Computed values

- Am₂Ti₂O₇ (space group Cmc2₁, No. 36): r2SCAN meta-GGA magnitude of the Am spin magnetic moment with spin-orbit coupling 5.29 μB, total spin magnetic moment with spin-orbit coupling 11.68 μB per formula unit
- FeRh₃Pt₂ (space group P4/mmm, No. 123): r2SCAN meta-GGA magnitude of the Fe spin magnetic moment with spin-orbit coupling 3.23 μB, magnitude of the Pt spin magnetic moment with spin-orbit coupling 0.17 μB, total spin magnetic moment with spin-orbit coupling 0.97 μB per formula unit